DFT results

2H-Se₂W, W-site Co | r²SCAN+rVV10 with HSE06 band edges (remark: this method missed its lab check on levels) | zero phonon line (hole capture at charge -1): 0.79 eV | relaxation energy (hole capture at charge -1): 0.07 eV | emission width at 300 K (hole capture at charge -1): 0.14 eV
face-centered cubic Ag, (111)-oriented single crystal, current direction [10-1], completely diffuse boundary scattering at the surfaces | r²SCAN + a Boltzmann size-effect model | thin-film resistivity at 295 K (5 nm thick): 7.60 μΩ cm | thin-film resistivity at 295 K (10 nm thick): 4.92 μΩ cm | thin-film resistivity at 295 K (20 nm thick): 3.44 μΩ cm
gaseous Mo(EtCp)2H2⁺, doublet, cation of: bis(ethylcyclopentadienyl)dihydridomolybdenum | ωB97X-D3(BJ) | Hirshfeld charge on the Mo atom: 0.52 e | Hirshfeld charge on each ethylcyclopentadienyl ligand: 0.29 e | Hirshfeld charge on each lone H on the central Mo: -0.05 e | Hirshfeld spin population on the Mo atom: 0.85 | Hirshfeld spin population on each ethylcyclopentadienyl ligand: 0.07 | Hirshfeld spin population on each lone H on the central Mo: 0.01
MoSi₂ in I4/mmm, tetragonal, (211)-oriented surface, outer planes as cut: Si/Mo/Si/Si at depths of 0.0/0.5/0.9/1.4 Å, axes: 3.2 × 3.2 × 7.9 Å | optB88-vdW//rev-vdW-DF2 (remark: not checked against measurements) | work function: 4.70 eV [measured: MoSi2 (I4/mmm): work function = 4.5 eV]